DFT results

[DFT (r2SCAN)] amorphous InGaZnO₄, Zn atom (bonded to 4 O; 3.23 Å from the defect) at an O vacancy holding two H (charge +2; as one H on metal and a hydroxyl; the missing O was bonded to 2 In, 1 Ga and 1 Zn; nearest metals Ga at 2.0 Å, In at 2.2 Å, Zn at 2.5 Å, In at 2.5 Å and Zn at 3.2 Å) (remark: such values missed their lab check; a learned potential made the glass): C_Q (e²qQ/h) of ⁶⁷Zn = -24.5 MHz, asymmetry parameter η of the electric field gradient tensor = 0.81